Q: What does r²SCAN+U give for CoWO₃(BO₃) (P-1, #2)?
A: The crystal density is 6.32 g/cm^3 and the decomposition energy ΔE$_d$ (compound minus competing phases) is 98 meV atom⁻¹.

Q: What does r2SCAN give for triclinic Na$_2$GaBO$_4$ (P$\bar{1}$, no. 2)?
A: The crystal density is 3.61 g/cm^3 and the E$_{coh}$ is 5.01 eV per atom.

Task: estimate the r²SCAN+rVV10 result for rhombohedral zinc manganese chromium telluride ZnMnCrTe$_3$ (R3m, no. 160).
Answer: crystal density 6.09 g/cm^3, decomposition energy ΔE$_d$ (compound minus competing phases) 126 meV atom⁻¹, E$_{coh}$ 3.11 eV per atom and DOS at E$_F$ 0.41 per eV per atom

Q: What does r²SCAN+rVV10 give for monoclinic yttrium sulfide YS$_2$ (P2$_1$/c, no. 14)?
A: The crystal density is 4.24 g/cm^3 and the E$_{coh}$ is 5.54 eV per atom.
As measured, YS2 (phase not stated) has a density of 4.35 g/cm³ (x-ray).